When the gas-phase dissociative electron attachment e⁻ + ZrMe(OMe) → Zr(OMe) + CH3⁻ is calculated with ωB97M-V//ωB97X-D3(BJ) (remark: not checked against measurements; a ground state's spin is unsure), the 0 K thermochemical threshold energy is 2.69 eV.
When the gas-phase oxidative addition MoCp(CO)(NO) + SiH2Cl2 → MoH(SiHCl2)Cp(CO)(NO) is calculated with collision theory for hard spheres 5 Å across (remark: not checked against measurements; no saddle was found, and the real rate may be far lower; may be far slower at low pressure), the log10 of the upper-bound bimolecular rate constant in cm³/(molecule·s) at 100 °C (high-pressure limit) is -9.6, the log10 of the upper-bound bimolecular rate constant in cm³/(molecule·s) at 200 °C (high-pressure limit) is -9.5, the log10 of the upper-bound bimolecular rate constant in cm³/(molecule·s) at 300 °C (high-pressure limit) is -9.5 and the log10 of the upper-bound bimolecular rate constant in cm³/(molecule·s) at 400 °C (high-pressure limit) is -9.4.
When the C-C pair (C_{O}–C_{Si}) in alpha-quartz SiO2 (P3_221, no. 154) (charge -1, spin 1/2, about C1 symmetry, nucleus: O with 2 Si at 1.58 to 1.65 Å, 2.66 Å from the atom with the most spin) is calculated with HSE (remark: this charge is never the stable one), the p-orbital spin population in the atom's PAW sphere is 0.010 electrons.
We ran r²SCAN on interstitial Ni in wurtzite AlN (P63mc) (in the lowest form on its migration path) (remark: not checked against measurements) and found that its lowest eigenvalue of the elastic dipole tensor in charge state 0 (positive for lattice expansion) is 14.0 eV, its middle principal value of the elastic dipole tensor Pij at q = 0 (positive = expands the crystal) is 14.4 eV and its largest principal value of the elastic dipole tensor in charge state 0 (positive for lattice expansion) is 14.4 eV.
We ran DD-r2SCAN on a Ni-for-Ga substitution in β-Ga2O3 (C2/m, no. 12) (global-minimum configuration found for each charge state) (remark: not checked against measurements) and found that its Ω_rel at q = 0 is -2.2 Å³.
We ran HSE on a near-interface Si vacancy in a pseudomorphic Si0.75Ge0.25/Si(001) heterostructure (at a depth of 0.7 Å in the Si0.75Ge0.25 from interface 1, with 1 Ge + 3 Si as nearest neighbors) (remark: one site in one model; this method missed its lab check) and found that its U_eff = E(q+1) + E(q−1) − 2E(q) at q = +1 is 0.08 eV, its U_eff = E(q+1) + E(q−1) − 2E(q) at q = 0 is 0.61 eV and its U_eff = E(q+1) + E(q−1) − 2E(q) at q = -1 is 0.21 eV.
When an F atom (bonded to S, and to Hf of the surface) of intact adsorbed SF6 on clean m-HfO2(-111) (0.76 nm⁻² coverage) is calculated with r2SCAN ΔSCF on r2SCAN+rVV10 geometries (remark: not checked against measurements), the initial-state term of ΔEB(F 1s) relative to F attached to S in SF6 gas is 0.89 eV.
When CHC(CH)O(a) → CHCO(a) + CH(a) on the ruthenium (10-15) surface is calculated with harmonic transition-state theory on optB88-vdW//rev-vdW-DF2 (remark: the same calculation in rev-vdW-DF2 missed its lab check on barriers), the decadic logarithm of the forward rate coefficient in s⁻¹ at 200 °C is 3.2, the decadic logarithm of the forward rate coefficient in s⁻¹ at 300 °C is 5.0, the decadic logarithm of the forward rate coefficient in s⁻¹ at 400 °C is 6.3 and the base-10 logarithm of the per-site reverse rate constant in s⁻¹ at 300 °C and unit coverages is -0.3.